{"formula": "intermediate in the aqueous cleavage of the Ge-Ge bond of Ge(GeH3)F2-GeH3 (a cluster model of germanium) by water", "case": "3 further explicit waters, in pure water, direct path with no adduct; at this point: with the bond broken and a new group on the center", "xc": "ωB97M-V/SMD//B3LYP-D4", "intrinsic atomic orbital charge on the central Ge [e]": 1.44, "intrinsic atomic orbital charge on the leaving Ge [e]": -0.31, "Ge-O Wiberg bond order (new bond)": 0.79}
{"formula": "second transition state for hydrolysis of the Ge–Si bond in the SiGe cluster model GeH(OH)₂-SiH₃ in water", "case": "3 further explicit waters, in pure water, direct path with no adduct; at this point: 2 H transfers", "xc": "ωB97M-V/SMD//B3LYP-D4", "intrinsic atomic orbital charge on the central Ge [e]": 1.49, "intrinsic atomic orbital charge on the leaving Si [e]": -0.10}